Simulation summary

We ran r2SCAN ΔSCF on r2SCAN+rVV10 geometries on an F atom (in F5W; bonded to W; F-W 1.88 Å) of the adsorbed product of the step WF6 → WF5* + F* on clean GaN(10$\bar{1}$0) slab (surface coverage 1.01 nm⁻²) (remark: not checked against measurements; the product may have lower forms) and found that its ΔBE_initial(F 1s) vs. F bonded to W in WF$_{6}$(g) is -1.97 eV.